DFT results

Within PBEsol, the (010) surface of CoNiSi2 in Pmc21 (17.3 Å film) is found to have an E_surf of 3.3 J m-2.

Within PBEsol, the (101) surface of Nd2O2Te in I4/mmm (3.8 Å film) is found to have an E_surf of 0.7 J m-2.

The (100) face of AlIn4P4Sb in I-4, no. 82 (film 4.7 angstroms in thickness) was studied in MACE-MPA-0 (machine-learned potential), where its E_surf equals 0.8 J m-2.

Within PET-MAD-S 1.6 (machine-learned potential), the (11-20) face of CuPt-ordered GaInSb2 (film 4.5 angstroms in thickness) is found to have an E_surf of 0.4 J m-2.

The (100) face of CdMg5O6 in C2/m, no. 12 (film 4.6 angstroms in thickness) was studied in MACE-MPA-0 (machine-learned potential), where its E_surf equals 2.2 J m-2.

Within PBE, the (11-20) face of Ga2PSb in R3m, no. 160 (film 4.0 angstroms in thickness) (remark: doubtful: it includes the strain energy of another functional's geometry) is found to have an E_surf of 0.4 J m-2.

The (110) face of rock salt InN in Fm-3m, no. 225 (film 6.6 angstroms in thickness) was studied in PET-OMat-S (machine-learned potential), where its E_surf equals 1.3 J m-2.

Within EAM (force field), the (100) face of ZrGa2-type Al2Ti (film 7.8 angstroms in thickness) is found to have an E_surf of 1.0 J m-2.

The (001) face of frohbergite (FeTe2) (film 3.9 angstroms in thickness) was studied in PET-MAD-S 1.6 (machine-learned potential), where its E_surf equals 0.8 J m-2.

The (11-20) face of HgMnSeTe in P3m1, no. 156 (film 6.6 angstroms in thickness) was studied in SevenNet-0 (machine-learned potential) (remark: not the ground state), where its E_surf equals 0.2 J m-2.

Within r2SCAN, the (010) face of ScGdSi2 in Amm2, no. 38 (film 8.3 angstroms in thickness) (remark: doubtful: it includes the strain energy of another functional's geometry) is found to have an E_surf of 1.7 J m-2.

The (100) face of MoTi5N6 in C2/m, no. 12 (film 13.4 angstroms in thickness) was studied in BLYP (remark: doubtful: it includes the strain energy of another functional's geometry), where its E_surf equals 2.2 J m-2.

The (100) face of ZnMnF2Cl2 in Cmmm, no. 65 (film 10.2 angstroms in thickness) was studied in PET-OMat-S (machine-learned potential), where its E_surf equals 0.2 J m-2.

The (001) face of NiPd2IrGe2 in P-4m2, no. 115 (film 6.4 angstroms in thickness) was studied in PBE, where its E_surf equals 1.2 J m-2.

Within SevenNet-0 (machine-learned potential), the (10-11) face of Ba2P in R-3m, no. 166 (film 7.8 angstroms in thickness) is found to have an E_surf of 0.3 J m-2.

In experiments on SiO2 (amorphous), the mean surface energy is 0.26 J/m² (296 K, total surface energy, anhydrous, heat of solution). Within PET-OMat-S (machine-learned potential), the (100) face of SiO2 in I41/amd, no. 141 (film 3.5 angstroms in thickness) is found to have an E_surf of 0.8 J m-2.

Within MACE-MPA-0 (machine-learned potential), the (100) surface of Ca4P2O in I4/mmm (8.9 Å film) is found to have an E_surf of 0.8 J m-2.

Within LAK, the (11-20) face of AlGaN2 in P3m1, no. 156 (film 9.4 angstroms in thickness) (remark: doubtful: it includes the strain energy of another functional's geometry) is found to have an E_surf of 2.2 J m-2.

The (010) face of GeSiO4 in P21/c, no. 14 (film 4.4 angstroms in thickness) was studied in PBE, where its E_surf equals 0.8 J m-2.

Within PBE, the (10-10) face of SnLi2F6 in P-31m, no. 162 (film 8.7 angstroms in thickness) is found to have an E_surf of 0.2 J m-2.

The (010) face of VHfO4 in Pc, no. 7 (film 4.9 angstroms in thickness) was studied in PET-OMat-S (machine-learned potential), where its E_surf equals 0.7 J m-2.

Within bond-order (force field), the (110) face of zinc blende CdSe in F-43m, no. 216 (film 12.9 angstroms in thickness) is found to have an E_surf of 0.7 J m-2.

Within PET-OMAD-S (machine-learned potential), the (010) surface of InAl3AsBi3 in Cm (4.4 Å film) is found to have an E_surf of 0.4 J m-2.

The (111) face of vacancy-ordered double perovskite ZrCs2I6 (film 6.7 angstroms in thickness) was studied in PET-OMat-S (machine-learned potential), where its E_surf equals 0.0 J m-2.